compound & space group & case & theory & remark & result \\
\hline
alpha-aluminium oxide & #167 & Si–Y defect pair (Si_{Al}–Y_{Al}), most stable configuration of each charge state & r2SCAN & not checked against measurements & E(1+/1-) - E_VBM 5.88 eV; pressure coefficient of ε(+1/-1) − EV 43 meV/GPa; pressure coefficient of EC − ε(+1/-1) 6 meV/GPa \\
tetragonal hafnium dioxide & - & Gd atom occupying a Hf lattice site & DD-RSH-CAM & set by a bond between the host's own atoms, which hardly bind the guest; this method missed its lab check; 4f levels left out & E(1+/1-) - E_VBM 2.14 eV; E_CBM - E(1+/1-) 5.21 eV \\
beta-trisilicon tetranitride & - & Sr atom occupying a Si lattice site & DD-RSH-CAM & the carriers may be the host's own; a charge may not be stable & E(4+/3+) - E_VBM 0.68 eV; E_CBM - E(4+/3+) 6.19 eV \\
Al1 In1 P2 & #115 & interstitial Mn atom & r2SCAN with HSE06 band edges & a lower state may be missing; less sure for a partly filled d or f shell & E(2+/1+) - E_VBM 1.43 eV; E_CBM - E(2+/1+) 0.84 eV; E(1+/0) - E_VBM 1.96 eV; E_CBM - E(1+/0) 0.31 eV \\
freestanding β-phase ZrNCl monolayer with one N atom replaced by P & - & - & HSE06 & such values missed their lab check & E(2+/0) - E_VBM 1.37 eV; E_CBM - E(2+/0) 1.52 eV; CTL (+2/0) w.r.t. vacuum -6.06 eV \\
diamond cubic Si & Fd-3m & Pt on Si's site next to interstitial Na, in its lowest form at each charge & HSE06 & the spin is unsure & E(1+/0) - E_VBM 0.54 eV; pressure coefficient of ε(+1/0) − EV 0 meV/GPa; pressure coefficient of EC − ε(+1/0) -18 meV/GPa \\
4H-carborundum & #186 & complex of an Al atom occupying a Si lattice site and a vanadium atom occupying a Si lattice site, most stable configuration of each charge state & r2SCAN & the pair may not be bound; not checked against measurements & E(1-/2-) - E_VBM 2.34 eV; pressure coefficient of ε(-1/-2) − EV 15 meV/GPa; pressure coefficient of EC − ε(-1/-2) -13 meV/GPa \\
zinc-blende GaAs & F-43m & Na on Ga's site, in its lowest form at each charge & DD-r2SCAN & the spin is unsure & E(0/1-) - E_VBM 0.22 eV; pressure coefficient of ε(0/-1) − EV -5 meV/GPa; pressure coefficient of EC − ε(0/-1) 119 meV/GPa \\
Ga3AlP4 & P-43m & Ir on Al's site, an ordered alloy & r2SCAN with HSE06 band edges & spin-orbit coupling matters here, and is left out; less sure for a partly filled d or f shell; a lower state may be missing & E(2+/1+) - E_VBM 0.31 eV; E_CBM - E(2+/1+) 1.97 eV; E(1+/1-) - E_VBM 1.10 eV; E_CBM - E(1+/1-) 1.19 eV \\
Ga7AlAs8 & F-43m & Sr on Ga's site, an ordered alloy, on the 24g site with 4 As neighbours at a mean 2.46 Å & DD-RSH-CAM & spin-orbit coupling matters here, and is left out; may be too deep; this method missed its lab check & E(0/1-) - E_VBM 0.50 eV; E_CBM - E(0/1-) 1.21 eV \\
InGaZnO4 & P2/m & Al on Zn's site next to interstitial O, with its cations ordered, net spin 0 μB at charge +1 and 1 μB at charge 0, in a metastable form at charge +1 & HISS & one charge is never the lowest (negative U); this method missed its lab check & E(1+/0) - E_VBM 2.66 eV; E_CBM - E(1+/0) 1.38 eV \\
rutile TiO2 & P42/mnm & Cu on Ti's site, net spin 2 μB at charge -1 and 1 μB at charge -2 & HISS & depends on the cell's size; this method missed its lab check & E(1-/2-) - E_VBM 1.11 eV; E_CBM - E(1-/2-) 3.04 eV \\
Hf atom dissolved interstitially in amorphous Si3N4 & - & averaged over the lowest-energy site in each cell & PBEsol on r2SCAN geometries & not checked against measurements; a learned potential made the glass; the guest binds to a flaw of the glass in some cells; this method may prefer other sites & E(2+/0) - E_VBM 1.02 eV \\
Ge4 S3 Se1 & #2 & Si atom occupying a S lattice site, chemically ordered alloy, 2i site, 3 Ge neighbors, mean bond length 2.44 Å & DD-RSH-CAM & may be too deep; a charge may not be stable & E(4+/2+) - E_VBM 0.14 eV; E_CBM - E(4+/2+) 1.43 eV \\
tetragonal strontium titanium oxide & - & Zn atom occupying a Ti lattice site, M_tot = 0 μ_B at q = 0, M_tot = 1 μ_B at q = -1 & HSE06 & one charge is never the lowest (negative U); depends on the cell's size; may include a distortion of the host itself & E(0/1-) - E_VBM 1.23 eV; E_CBM - E(0/1-) 2.13 eV \\
Al7 B1 N8 & #8 & Pd atom occupying an Al lattice site, ordered alloy, Wyckoff position 4b, coordinated by 4 N at an average distance of 1.90 Å & DD-RSH-CAM & less sure for a partly filled d or f shell & E(0/1-) - E_VBM 2.59 eV; E_CBM - E(0/1-) 3.31 eV; E(1-/2-) - E_VBM 3.62 eV; E_CBM - E(1-/2-) 2.27 eV; E(2-/3-) - E_VBM 4.31 eV; E_CBM - E(2-/3-) 1.59 eV \\